Computed values

When Ta2O5 in #65 ((010) biaxial strain, ε = -1%) is calculated with PET-MAD-S 1.6 (machine-learned potential), the strain energy is 4.412 meV/atom and the mean in-plane normal stress in the tension-positive convention is -5.216 GPa. We ran SevenNet-0 (machine-learned potential) on Ta2V3Si in P63/mmc (+3% biaxial strain in the (0001) plane) and found that its strain energy is 19.67 meV/atom and its mean in-plane normal stress in the tension-positive convention is 6.753 GPa. When a two-dimensional crystal of Hf3S5Te (in-plane strain: +3%, biaxial) is calculated with PET-OMat-S+D3(BJ) (machine-learned potential), the strain energy is 18.22 meV/atom and the mean in-plane 2D stress (positive = tensile) is 2.388 N/m. We ran rigid-ion Morse (force field) on MgGeO3 in Cm (+1% uniaxial strain along [100], other dimensions held) and found that its strain energy is 0.671 meV/atom and its uniaxial stress (+ tensile, − compressive) is 1.968 GPa. When ordered Sn0.125Si0.875 in #160 ((0001) biaxial strain, ε = -2%) is calculated with GFN1-xTB (tight binding), the strain energy is 9.112 meV/atom and the mean in-plane normal stress in the tension-positive convention is -3.142 GPa. We ran GFN1-xTB (tight binding) on ordered Ga0.375Al0.625As in #156 (+2.4% equibiaxial strain in (11-20), other strain components zero) and found that its strain energy is 11.29 meV/atom and its mean in-plane normal stress in the tension-positive convention is 3.132 GPa. We ran PBEsol on rock-salt LaN (+2.4% [001] uniaxial strain, lateral dimensions fixed) and found that its strain energy is 6.360 meV/atom and its uniaxial stress (+ tensile, − compressive) is 4.791 GPa. When AlSc5N6 in #12 (+2.25% [100] uniaxial strain) is calculated with r2SCAN, the strain energy is 6.787 meV/atom and the uniaxial stress (+ tensile, − compressive) is 9.053 GPa.